r2SCAN-L run on Hf4TeS (Amm2) (remark: doubtful: it includes the strain energy of another functional's geometry) finished: energy relative to the P6̄m2 ordering with 0% unlike pairs = 36.81 meV per atom
HSE06 hybrid DFT run on AuAgK₂S₂ (P6̄m2), P-6m2 order with 50% unlike pairs (remark: doubtful: it includes the strain energy of another functional's geometry) finished: energy relative to the P6̄m2 ordering with 0% unlike pairs = -0.742 meV per atom
RPA@r2SCAN run on WMoS4 (Pmmn) finished: energy relative to the P6̄m2 ordering with 0% unlike pairs = -0.051 meV per atom
HSE06+D3 run on MoWSe₄ (P6̄m2), P-6m2 order with 50% unlike pairs finished: energy relative to the P6̄m2 ordering with 0% unlike pairs = -1.889 meV per atom